Calculated properties

When rhombohedral Al3ZnLa2 in R-3m is calculated with DFT-PBEsol, the density of states within about 0.2 eV of the Fermi level is 0.480 states/eV per atom, the shear modulus (Hill average) is 42.92 GPa, the Young's modulus (Hill average) is 107.0 GPa, the elastic constant C11 is 131.3 GPa, the elastic constant C12 is 34.92 GPa and the elastic constant C13 is 44.71 GPa.
We ran DFT-PBEsol on tetragonal TaNa2FrO4 in I-42m (remark: without LO-TO splitting) and found that its highest zone-center phonon frequency is 819 cm-1.